DFT results

* gaseous Ga(dmae), dmae: 2-dimethylaminoethoxo: PBE0-D3(BJ) μ 4.08 D, E_HOMO -5.94 eV, computed E_LUMO − E_HOMO 5.30 eV, zero-point vibrational correction 378.1 kJ/mol, standard-state entropy at 298 K 387 J/(mol K), harmonic wavenumber of the most intense infrared absorption 2996 cm⁻¹
* gaseous Ti(C6H8N)(NMe2)2Cl (C6H8N has SMILES Cc1ccc(C)[n-]1), from the crystal with space group P21/c, 4 formula units per primitive cell: rev-vdW-DF2 μ 4.13 D, average Ti-Cl bond distance 2.294 Å, average Ti-N bond distance 2.032 Å, average Ti-C bond distance 2.409 Å
* gaseous Ir(NH2NH)(CO)4: ωB97X-D3(BJ) (remark: a species has a lower, rearranged form) μ 1.07 D
* gaseous PtI3, name: platinum triiodide: ωB97M-V without VV10//ωB97X-D3(BJ) dipole moment μ 0.63 D
* gaseous MoO(OOSi(OSiH3)3)Cl3: ωB97X-D3(BJ) μ 3.61 D
* gaseous ZnMeEt, name: ethyl(methyl)zinc: ωB97M-V without VV10//ωB97X-D3(BJ) dipole moment μ 0.13 D
* gaseous RhCp(C2Me2), name: (2-butyne)(cyclopentadienyl)rhodium: ωB97M-V without VV10//ωB97X-D3(BJ) dipole moment μ 0.19 D
* gaseous MoO2(OSi(OH)(OSiH3)2)Br: ωB97X-D3(BJ) μ 1.95 D